First-principles data

formula; case; functional; remark; mean ¹H Fermi contact hyperfine coupling across 6 sites [MHz]; minimum isotropic ¹H HFCC across 6 sites [MHz]; highest ¹H isotropic hyperfine coupling A_iso among 6 sites [MHz]; ¹H isotropic HFCC std. dev. (1σ, 6 sites) [MHz]
a-InGaZnO4 obtained at a quenching rate of 3 K ps⁻¹; "H that isn't a hydroxyl's at an O vacancy holding one H (charge 0; with one electron trapped on metals)"; DFT-r2SCAN; "not checked against measurements; a learned potential made the glass; such forms are almost never the stable ones; most sites may ionize in a larger cell"; 107; 7; 195; 65